r²SCAN with HSE06's shift predicts that a-AsSe (atomic ratio As:Se = 19:81) (remark: a learned potential made the glass; this method failed a lab check: Tauc gap, between like materials) has a calculated optical gap E_opt from Tauc extrapolation of 1.51 eV.